crystal; space group; system; experimental value; functional; remark; result
beta-trisilicon tetranitride; -; Nb_{Si} defect, global-minimum configuration found for each charge state; -; hybrid DFT (HSE06); not checked against measurements; "acceptor level (0/-) above E_v 3.92 eV; pressure coefficient of the (0/-1) charge transition level with respect to the valence band edge 9 meV/GPa; pressure coefficient of the energy separation from the (0/-1) level up to the CBM 5 meV/GPa"
monoclinic As2Se3; P21/c; Si on As's site, on the 4e site with 3 Se neighbours at a mean 2.42 Å; -; hybrid DFT (HSE06); not checked against measurements; "transition level (+/-) above E_v 1.26 eV; transition level (+/-) below E_c 0.80 eV"
monoclinic hafnium dioxide; P21/c; Sr_{Hf}-H_{i} associate, M_tot = 1 μ_B at q = 0, M_tot = 0 μ_B at q = -1; -; DD-r2SCAN; one charge is never the lowest (negative U); "acceptor level (0/-) above E_v 1.39 eV; acceptor level (0/-) below E_c 5.19 eV"
C; Fd-3m; Al on C's site next to O on C's site, in its lowest form at each charge; -; DD-r2SCAN; -; "donor level (+/0) above E_v 1.04 eV; pressure coefficient of the (+1/0) charge transition level with respect to the valence band edge 7 meV/GPa; pressure coefficient of the energy separation from the (+1/0) level up to the CBM -1 meV/GPa"
theta-aluminium oxide; C2/m; Si_{Al}-V_{O} associate, global-minimum configuration found for each charge state; -; DFT (r2SCAN); not checked against measurements; "acceptor level (0/-) above E_v 5.28 eV; pressure coefficient of the (0/-1) charge transition level with respect to the valence band edge 18 meV/GPa; pressure coefficient of the energy separation from the (0/-1) level up to the CBM 27 meV/GPa"
CuAu-type In0.5Ga0.5As; -; V_{Ga} defect, M_tot = 1 μ_B at q = -2, M_tot = 0 μ_B at q = -3; -; HISS; this method missed its lab check; "triple acceptor level (2-/3-) above E_v 0.77 eV; triple acceptor level (2-/3-) below E_c 0.18 eV"
yttrium aluminum garnet (Y3Al5O12); -; B_{i} defect; -; r2SCAN with HSE06 band edges; "a lower state may be missing; an unsure finite-size correction; the host's gap may be too narrow"; "transition level (3+/+) above E_v 4.51 eV; transition level (3+/+) below E_c 1.75 eV"
Hf_ad on free-standing ML 2H-MoSe2; -; -; -; dielectric-dependent range-separated hybrid r2SCAN; "the same atoms are lower as another defect; such values missed their lab check"; "donor level (+/0) above E_v 1.42 eV; donor level (+/0) below E_c 1.02 eV; position of the +1/0 defect transition level relative to E_vac -4.57 eV; acceptor level (0/-) above E_v 2.12 eV; acceptor level (0/-) below E_c 0.32 eV; position of the 0/-1 defect transition level relative to E_vac -3.87 eV"
2H-tungsten(IV) selenide; -; Si_{i} defect; -; r2SCAN+rVV10 with HSE06 band edges; a lower state may be missing; "transition level (2+/0) above E_v 0.76 eV; transition level (2+/0) below E_c 0.74 eV"
2H-WS2; P63/mmc; Ti on W's site; -; r2SCAN+rVV10 with HSE06 band edges; "less sure for a partly filled d or f shell; this method missed its lab check"; "acceptor level (0/-) above E_v 0.36 eV; acceptor level (0/-) below E_c 1.22 eV; double acceptor level (-/2-) above E_v 0.85 eV; double acceptor level (-/2-) below E_c 0.73 eV"
free-standing 2H-MoS2 monolayer with an Si interstitial inside the layer; -; -; -; r2SCAN+rVV10 + SOC; "the same atoms are lower as another defect; such values missed their lab check"; "donor level (+/0) above E_v 0.12 eV; donor level (+/0) below E_c 1.61 eV; position of the +1/0 defect transition level relative to E_vac -6.01 eV; acceptor level (0/-) above E_v 1.88 eV; acceptor level (0/-) below E_c -0.15 eV; position of the 0/-1 defect transition level relative to E_vac -4.24 eV"
wurtzite aluminium nitride; -; Si_{N} defect, global-minimum configuration found for each charge state; AlN (P63mc): defect level below the conduction band 60 meV (for Si, donor); DD-r2SCAN; not checked against measurements; "donor level (+/0) above E_v 2.82 eV; pressure coefficient of the (+1/0) charge transition level with respect to the valence band edge 10 meV/GPa; pressure coefficient of the energy separation from the (+1/0) level up to the CBM 33 meV/GPa"
4H-SiC; P63mc; interstitial N, net spin 1 μB at charge 0 and 0 μB at charge -1, in a metastable form at charge 0; -; DFT (r2SCAN); this method missed its lab check; "acceptor level (0/-) above E_v 1.46 eV; acceptor level (0/-) below E_c 1.14 eV"
Cu_i in amorphous SiO2; -; energetically preferred site of each cell, arithmetic mean over cells; -; DD-PBE0 on r2SCAN geometries; "not checked against measurements; a learned potential made the glass"; "double donor level (2+/+) above E_v 3.26 eV; transition level (+/-) above E_v 7.43 eV"
vanadium substitutional V_Hf in free-standing ML 1T-HfS2; -; -; -; hybrid DFT (HSE06); "one charge is never the lowest in HSE06 (negative U); such values missed their lab check"; "double donor level (2+/+) above E_v 0.09 eV; double donor level (2+/+) below E_c 2.09 eV; position of the +2/+1 defect transition level relative to E_vac -6.97 eV"
Sn-substitutional Al in freestanding ML 1T-SnS2; -; -; -; r2SCAN+rVV10; such values missed their lab check; "double donor level (2+/+) above E_v -0.29 eV; double donor level (2+/+) below E_c 2.24 eV; position of the +2/+1 defect transition level relative to E_vac -7.40 eV; transition level (+/-) above E_v 0.61 eV; transition level (+/-) below E_c 1.34 eV; position of the +1/-1 defect transition level relative to E_vac -6.50 eV"